Computed values

| Formula | Space group | Case | Method | Result |
|---|---|---|---|---|
| Sc2AlIn3N6 | P1 | - | GLLB-SC | calculated energy gap 2.97 eV |
| Al2Ga2BP5 | R3m | -3% uniaxial deformation along [11-20] | PBE | a 3.764 angstrom; lattice constant c 46.76 angstrom; D_calc 3.182 g/cm3; average nearest-neighbor distance 2.240 angstrom; d_min(P–first shell) 1.976 angstrom; longest P bond length in the first coordination shell 2.374 angstrom |
| AlInSc3N5 | Cm | +1.2% biaxial strain parallel to (100) | PBE | electron band mass 0.48 mₑ |
| SnMg2GeO6 | R3 | - | revPBE+D3(BJ) | elastic constant C13 70.10 GPa; elastic constant C33 244.4 GPa; elastic constant C44 75.91 GPa; Poisson's ratio (Voigt–Reuss–Hill average) 0.256; vL (polycrystal) 7.195 km/s; speed of sound (shear waves, polycrystal) 4.120 km/s |